First-principles data

O vacancy with added Cl near the amorphous SiO2/amorphous InGaZnO4 interface (model 2), a-SiO2 side of interface 1, d = 1.7 Å by DFT-HSE06 (remark: one site in one model; shallow levels aren't counted; a nearby site is lower; a lower state of another sort isn't counted) → stable charge state q for any E_F in the a-InGaZnO4 gap 1 e
gaseous Ge(SiMe3)Cl3, name: trichloro(trimethylsilyl)germane by ωB97M-V//ωB97X-D3(BJ) → rms radius of the hole orbital for vertical ionization 2.4 Å